Simulation summary

r2SCAN+rVV10 gives Zr2HfNbSe8 (space group C2/m) (+2% biaxial strain in the (100) plane, other dimensions held) a N(E) within ~0.4 eV of EF of 0.361 states/eV per atom, a total energy per atom referenced to zero strain of 6.400 meV/atom and an average in-plane stress (σxx + σyy)/2 (tensile > 0) of 1.975 GPa. DFT-HSE06 predicts that C1 Si2 Sn3 (space group #8) has a N(E) within ~0.4 eV of EF of 0.054 states/eV per atom.